compound; space group; system; functional; remark; result
monoclinic ZrO2; P21/c; lanthanum replacing zirconium next to niobium replacing zirconium (La_{Zr}–Nb_{Zr}), ground-state structure at each charge state q; HSE06; not checked against measurements; "change in defect formation energy at -1.5% volumetric strain under hydrostatic deformation, charge state 0 173 meV; change in defect formation energy at +1.5% volumetric strain under hydrostatic deformation, charge state 0 -199 meV; formation energy at +2% (001) biaxial strain relative to the unstrained crystal, q = 0 -303 meV; ΔE^f (q = 0, σ ∥ [100], ε = -1%) 48 meV; ΔE^f (q = 0, σ ∥ [100], ε = +1%) -57 meV"
low quartz (SiO2); -; boron replacing silicon next to nitrogen replacing oxygen (B_{Si}–N_{O}), ground-state structure at each charge state q; HSE06; "the supercell may bias an open shell's anisotropy; not checked against measurements"; "formation energy change ΔE_form at the VBM for defect charge +1 and a -1.5% hydrostatic change in cell volume -92 meV; formation energy change ΔE_form at the VBM for defect charge +1 and a +1.5% hydrostatic change in cell volume 106 meV; strain-induced shift in formation energy under -2% in-plane biaxial strain on (001), q = +1, EF = E_VBM -396 meV; strain-induced shift in formation energy under +2% in-plane biaxial strain on (001), q = +1, EF = E_VBM 481 meV; change in defect formation energy at -1% strain under uniaxial stress along [100] for charge state +1, most favorable orientation, Fermi level at the VBM -204 meV; change in defect formation energy at +1% strain under uniaxial stress along [100] for charge state +1, most favorable orientation, Fermi level at the VBM 57 meV"
O4 Si1 Zr1; I41/amd; phosphorus replacing silicon next to yttrium replacing zirconium (P_{Si}–Y_{Zr}), ground-state structure at each charge state q; HSE06; "the pair may not be bound; not checked against measurements"; "formation energy change ΔE_form at the VBM for defect charge -2 and a -1.5% hydrostatic change in cell volume 290 meV; formation energy change ΔE_form at the VBM for defect charge -2 and a +1.5% hydrostatic change in cell volume -301 meV; strain-induced shift in formation energy under -2% in-plane biaxial strain on (001), q = -2, EF = E_VBM 356 meV; strain-induced shift in formation energy under +2% in-plane biaxial strain on (001), q = -2, EF = E_VBM -368 meV; change in defect formation energy at -1% strain under uniaxial stress along [100] for charge state -2, most favorable orientation, Fermi level at the VBM 79 meV; change in defect formation energy at +1% strain under uniaxial stress along [100] for charge state -2, most favorable orientation, Fermi level at the VBM -85 meV"
rutile SnO2; P42/mnm; antimony replacing tin next to a vacant tin site (Sb_{Sn}–Va_{Sn}), ground-state structure at each charge state q; HSE06; "the supercell may bias an open shell's anisotropy; not checked against measurements"; "formation energy change ΔE_form at the VBM for defect charge -2 and a -1.5% hydrostatic change in cell volume 82 meV; formation energy change ΔE_form at the VBM for defect charge -2 and a +1.5% hydrostatic change in cell volume -109 meV; strain-induced shift in formation energy under -2% in-plane biaxial strain on (001), q = -2, EF = E_VBM 187 meV; strain-induced shift in formation energy under +2% in-plane biaxial strain on (001), q = -2, EF = E_VBM -303 meV; change in defect formation energy at -1% strain under uniaxial stress along [100] for charge state -2, most favorable orientation, Fermi level at the VBM 19 meV; change in defect formation energy at +1% strain under uniaxial stress along [100] for charge state -2, most favorable orientation, Fermi level at the VBM -33 meV"
w-AlN; -; zinc replacing aluminum next to zirconium replacing aluminum (Zn_{Al}–Zr_{Al}), ground-state structure at each charge state q; HSE06; not checked against measurements; "formation energy change ΔE_form at the VBM for defect charge +1 and a -1.5% hydrostatic change in cell volume 246 meV; formation energy change ΔE_form at the VBM for defect charge +1 and a +1.5% hydrostatic change in cell volume -241 meV; strain-induced shift in formation energy under -2% in-plane biaxial strain on (001), q = +1, EF = E_VBM 514 meV; strain-induced shift in formation energy under +2% in-plane biaxial strain on (001), q = +1, EF = E_VBM -512 meV; change in defect formation energy at -1% strain under uniaxial stress along [100] for charge state +1, most favorable orientation, Fermi level at the VBM 84 meV; change in defect formation energy at +1% strain under uniaxial stress along [100] for charge state +1, most favorable orientation, Fermi level at the VBM -92 meV"
cubic GaSb; -; tellurium replacing antimony (Te_{Sb}), ground-state structure at each charge state q; HSE06; not checked against measurements; "formation energy change ΔE_form at the VBM for defect charge +1 and a -1.5% hydrostatic change in cell volume 31 meV; formation energy change ΔE_form at the VBM for defect charge +1 and a +1.5% hydrostatic change in cell volume -30 meV; strain-induced shift in formation energy under -2% in-plane biaxial strain on (001), q = +1, EF = E_VBM 127 meV; strain-induced shift in formation energy under +2% in-plane biaxial strain on (001), q = +1, EF = E_VBM 92 meV; ΔE^f (q = +1, EF = Ev, σ ∥ [110], ε = -1%) 72 meV; ΔE^f (q = +1, EF = Ev, σ ∥ [110], ε = +1%) 22 meV"
zincite (ZnO); -; lithium replacing zinc next to silicon replacing zinc (Li_{Zn}–Si_{Zn}), ground-state structure at each charge state q; HSE06; not checked against measurements; "formation energy change ΔE_form at the VBM for defect charge +1 and a -1.5% hydrostatic change in cell volume -68 meV; formation energy change ΔE_form at the VBM for defect charge +1 and a +1.5% hydrostatic change in cell volume 54 meV; strain-induced shift in formation energy under -2% in-plane biaxial strain on (001), q = +1, EF = E_VBM -72 meV; strain-induced shift in formation energy under +2% in-plane biaxial strain on (001), q = +1, EF = E_VBM 34 meV; change in defect formation energy at -1% strain under uniaxial stress along [100] for charge state +1, most favorable orientation, Fermi level at the VBM 4 meV; change in defect formation energy at +1% strain under uniaxial stress along [100] for charge state +1, most favorable orientation, Fermi level at the VBM 21 meV"
α-Al2O3; -; calcium replacing aluminum next to calcium replacing aluminum (Ca_{Al}–Ca_{Al}), ground-state structure at each charge state q; HSE06; "the pair may not be bound; not checked against measurements"; "formation energy change ΔE_form at the VBM for defect charge -2 and a -1.5% hydrostatic change in cell volume 617 meV; formation energy change ΔE_form at the VBM for defect charge -2 and a +1.5% hydrostatic change in cell volume -607 meV; strain-induced shift in formation energy under -2% in-plane biaxial strain on (001), q = -2, EF = E_VBM 1500 meV; strain-induced shift in formation energy under +2% in-plane biaxial strain on (001), q = -2, EF = E_VBM -1886 meV; change in defect formation energy at -1% strain under uniaxial stress along [100] for charge state -2, most favorable orientation, Fermi level at the VBM 234 meV; change in defect formation energy at +1% strain under uniaxial stress along [100] for charge state -2, most favorable orientation, Fermi level at the VBM -360 meV"
HfSiO4; I41/amd; F on O's site next to Si on Hf's site, in its lowest form at each charge; HSE06; not checked against measurements; "formation energy change ΔE_form at the VBM for defect charge +1 and a -1.5% hydrostatic change in cell volume -142 meV; formation energy change ΔE_form at the VBM for defect charge +1 and a +1.5% hydrostatic change in cell volume 115 meV; strain-induced shift in formation energy under -2% in-plane biaxial strain on (001), q = +1, EF = E_VBM -680 meV; strain-induced shift in formation energy under +2% in-plane biaxial strain on (001), q = +1, EF = E_VBM 507 meV; change in defect formation energy at -1% strain under uniaxial stress along [100] for charge state +1, most favorable orientation, Fermi level at the VBM -232 meV; change in defect formation energy at +1% strain under uniaxial stress along [100] for charge state +1, most favorable orientation, Fermi level at the VBM 46 meV"
beta-Si3N4; P63/m; C on N's site next to C on Si's site, in its lowest form at each charge; HSE06; not checked against measurements; "formation energy change ΔE_form at the VBM for defect charge -3 and a -1.5% hydrostatic change in cell volume 114 meV; formation energy change ΔE_form at the VBM for defect charge -3 and a +1.5% hydrostatic change in cell volume -138 meV; strain-induced shift in formation energy under -2% in-plane biaxial strain on (001), q = -3, EF = E_VBM 63 meV; change in defect formation energy at -1% strain under uniaxial stress along [100] for charge state -3, most favorable orientation, Fermi level at the VBM -72 meV; change in defect formation energy at +1% strain under uniaxial stress along [100] for charge state -3, most favorable orientation, Fermi level at the VBM -119 meV"
zinc blende GaP; F-43m; cadmium replacing gallium next to a vacant phosphorus site (Cd_{Ga}–Va_{P}), ground-state structure at each charge state q; HSE06; not checked against measurements; "formation energy change ΔE_form at the VBM for defect charge -1 and a -1.5% hydrostatic change in cell volume -108 meV; formation energy change ΔE_form at the VBM for defect charge -1 and a +1.5% hydrostatic change in cell volume 89 meV; formation energy relative to the unstrained crystal at -2% biaxial strain in the (001) plane, most stable orientation, defect charge -1, Fermi energy at the valence band edge -423 meV; change in defect formation energy at -1% strain under uniaxial stress along [110] for charge state -1, most favorable orientation, Fermi level at the VBM -135 meV; change in defect formation energy at +1% strain under uniaxial stress along [110] for charge state -1, most favorable orientation, Fermi level at the VBM -62 meV"
alpha-GaN; -; magnesium replacing gallium next to sulfur replacing nitrogen (Mg_{Ga}–S_{N}), ground-state structure at each charge state q; HSE06; not checked against measurements; "change in defect formation energy at -1.5% volumetric strain under hydrostatic deformation, charge state 0 269 meV; change in defect formation energy at +1.5% volumetric strain under hydrostatic deformation, charge state 0 -264 meV; formation energy at -2% (001) biaxial strain relative to the unstrained crystal, q = 0 620 meV; formation energy at +2% (001) biaxial strain relative to the unstrained crystal, q = 0 -621 meV; ΔE^f (q = 0, σ ∥ [100], ε = -1%) 104 meV; ΔE^f (q = 0, σ ∥ [100], ε = +1%) -108 meV"